formula  symmetry  case  method  E_form (5 nm NP, MLFF-only slab relaxation) [eV atom⁻¹]
Pa3Sb4  I-43d, No. 220  face: (1 0 0)  r²SCAN+rVV10, with faces that PET-OMat relaxed and DFT didn't  -0.461